DFT (PBEsol) predicts that Mg3CdZn3O7 (R3m) (+2.4% biaxial strain in the (0001) plane, other dimensions held) has an electron band mass of 0.19 mₑ. BEEF-vdW gives PtNi3Ti3As4 (Cm, monoclinic) an electron band mass of 1.41 mₑ.